Simulation summary

reaction of HF with Ge(OH)₃–OGe(OH)₃ (model compound for GeO₂) that cleaves the Ge–O linkage in aqueous solution, no additional explicit waters, 1 M etchant, associative pathway by ωB97M-V/C-PCM//B3LYP-D4 (remark: this method missed its lab check) → Gibbs energy change ΔG for forming the prereaction complex from the separated reactants at 25 °C 2.2 kJ mol⁻¹, G(TS1) − G(separated reactants) for Ge–F bond formation with H transfer at 25 °C 60.2 kJ mol⁻¹, ΔG(separated reactants → intermediate adduct) at 25 °C -9.9 kJ mol⁻¹, ΔG‡ of the second TS (Ge–O scission with H transfer, 25 °C) measured from the separated reactants 64.1 kJ mol⁻¹, ΔG of the product complex vs. separated reactants (25 °C) 5.8 kJ mol⁻¹
clean Ge(001)-(2×1) surface, reaction H2Se(g) → SeH* + H* (dissociative adsorption) at the two atoms of one dimer (bare Ge and bare Ge), 2.56 nm² supercell by r2SCAN+rVV10 → change in activation energy on including ZPE, with the adsorbed state as the initial state -0.07 eV, ΔE_ZPE of the TS with respect to the separated reactants -0.01 eV, change in the pre-reaction adsorption energy on including ZPE 0.06 eV, ΔZPE of reaction (separated reactants → product) 0.06 eV
ligand-exchange intermediate for InF₃(g) + SiH₂I₂(g) → InF₂I(g) + SiH₂FI(g), off-pathway species, S = 0, with both reactant-side and product-side bonds by ωB97M-V//ωB97X-D3(BJ) (remark: not checked against measurements) → relative enthalpy ΔH at 298 K (isolated reactants taken as zero) -72.9 kJ mol⁻¹
amorphous In-Ga-Zn oxide (In:Ga:Zn = 2:1:1), Ga atom (bonded to 4 O; 1.80 Å from the defect) at an O vacancy (charge +2; the missing O was bonded to 2 Ga and 1 Zn; nearest metals Ga at 1.8 Å, Zn at 1.9 Å, Ga at 2.7 Å, Ga at 2.7 Å and Ga at 3.4 Å) by r2SCAN (remark: such values missed their lab check; a learned potential made the glass) → ⁷¹Ga quadrupolar coupling constant C_Q 23.9 MHz, electric-field-gradient (EFG) asymmetry η 0.48
interstitial O near the interface of monoclinic HfO2(001) on amorphous SiO2, 2.1 Å into the monoclinic HfO2 from interface 1, bonded to 1 O at charge +2, bonded to 1 Hf + 2 Si at charge -2, Fermi level at the VBM of monoclinic HfO2, against O2 molecules by r2SCAN (remark: one site in one model; includes a wider rearrangement of the stack; the defect moves or rebonds away from this site; not converged with the cell's size; not checked against measurements) → formation energy of the 0 charge state 0.53 eV, formation energy of the -2 charge state 3.54 eV
rutile TiO2 (P42/mnm), Tc on Ti's site, charge -1, spin 1, about D2h symmetry, nucleus: O with 2 Ti at 1.94 to 1.95 Å and 1 Tc at 2.00 Å, 2.0 Å from the atom with the most spin, mean of 2 alike by HSE06 → ¹⁷O isotropic hyperfine coupling constant 3.42 MHz, electron–nuclear dipolar coupling constant T for ¹⁷O (A∥ = A_iso + 2T) 1.86 MHz, ¹⁷O quadrupolar coupling constant C_Q -2.43 MHz, EFG asymmetry (V_xx − V_yy)/V_zz 0.77, N↑ − N↓ in the atom's Voronoi cell 0.065 electrons, net s-electron spin within the atom's projector augmented-wave sphere -0.001 electrons
normal spinel magnesium aluminate, Pd atom occupying a Mg lattice site by HSE06 → nearest-neighbour Pd–O distance, charge state +2 1.89 Å, off-center displacement of Pd (charge state +2) 0.12 Å, nearest-neighbour Pd–O distance, charge state +1 1.99 Å, off-center displacement of Pd (charge state +1) 0.00 Å, nearest-neighbour Pd–O distance, charge state 0 2.05 Å, off-center displacement of Pd (charge state 0) 0.07 Å
a-In-Ga-O (cation ratio In:Ga = 1:1), O atom (bonded to 2 In and 1 Ga; 1.76 Å from the defect) at an O vacancy holding two H (charge +2; as one H on metal and a hydroxyl; the missing O was bonded to 3 In and 1 Ga; nearest metals In at 2.0 Å, In at 2.2 Å, Ga at 2.4 Å, In at 2.8 Å and In at 3.8 Å) by HSE06 on r2SCAN geometries (remark: such values missed their lab check; a learned potential made the glass) → ¹⁷O quadrupole coupling C_Q (eQV_zz/h) 5.06 MHz
MoF₆ on the aminated (001) surface of monoclinic HfO₂, carrying 3.8 bridging NH₂ and 3.8 bridging OH groups per nm², coverage 0.95 per nm², reacted: split into MoF5 (on O) and F (on Hf), 1 Mo-F bond opened by rev-vdW-DF2//r2SCAN+rVV10 (remark: not checked against measurements; the surface is metastable, as it has a lower form; other products may be lower) → ΔE_ads, reactive, from the gas phase (exothermic < 0) -2.33 eV
BN (F-43m), C on B's site next to Mg on B's site, charge -2, C1 symmetry by RPBE at r2SCAN's lattice → average C–N bond length over 2 bonds to the defect C 1.430 Å
CuInP2S6-type monolayer of CuBiP2Se6 at the transition state of uniform reversal with its dipole like the polar form's, upward-polarized state, vertical D/ε0 field applied, sign positive up, ionic positions fixed by LDA (remark: not checked against measurements) → energy relative to its polar form at 2 V/nm 42.94 meV per 10-atom cell
extra N atom at an interstitial site near the amorphous HfO₂/amorphous In₃GaZn₂O₈ interface, 0.6 Å into the amorphous In3GaZn2O8 from interface 2, bonded to 2 O at charge +3, bonded to 2 Hf + 1 In + 1 O at charge -1 by r2SCAN (remark: one site in one model; shallow levels aren't counted; includes a wider rearrangement of the stack; a more oxidized form may be more stable) → lowest-formation-energy charge state with the Fermi level at the valence band edge of amorphous In₃GaZn₂O₈ 3 e, defect charge state with the Fermi level at the conduction band edge of amorphous In₃GaZn₂O₈ 0.00 e
α-In₂Se₃-type monolayer of Al₂SeTe₂ (Se-Al-Te-Al-Te from the bottom), relaxed from a polar start, tetrahedral metal below and octahedral metal above by r2SCAN+rVV10 (remark: not checked against measurements; another form is lower than the polar one) → separation of the two outermost atomic planes 6.68 Å, signed height of the middle anion over the average metal z 0.408 Å, out-of-plane 2D polarisation (positive upwards) -12.40 pC/m, vacuum-to-vacuum electrostatic potential step (top minus bottom) -1.400 V
Ta interstitial in a-TiB₂, geometry-optimized from the largest cavities, site average by r2SCAN (remark: this method missed its lab check; a learned potential made the glass; the glass settled further at some sites; single hops understate the barrier to diffusion) → lowest single-hop migration barrier 3.49 eV, E_sol at the saddle point of the easiest hop, referenced to bulk Ta 2.33 eV
a-In-Zn-O (cation ratio In:Zn = 1:1), 36 Zn atoms, defect-free quenched configuration #6 by r2SCAN with semicore states (remark: such values missed their lab check; a learned potential made the glass) → mean absolute C_Q(⁶⁷Zn) (all sites) 23.0 MHz, mean absolute value of C_Q (e²qQ/h) for ⁶⁷Zn in the 30 ZnO4 polyhedra 24.0 MHz, mean absolute value of C_Q (e²qQ/h) for ⁶⁷Zn in the 5 ZnO5 polyhedra 20.0 MHz
elementary step CH₃CH₂CH* → CH₃CH₂C* + H* on the Al/Cu-terminated θ-CuAl₂(101) surface by rev-vdW-DF2 (remark: not checked against measurements) → ΔE of reaction with adsorbates at infinite separation 0.41 eV